## AlCoGe (1 0 0) surface (space group P4/nmm, tetragonal), 7.8-Å-thick slab
LDA results
remark: doubtful: the differences between the cells may be largely numerical noise or rounding
vacuum work function: 4.77 eV

## BaSrZnP2 (space group Cmc21)
r²SCAN results
calculated band gap: 0.94 eV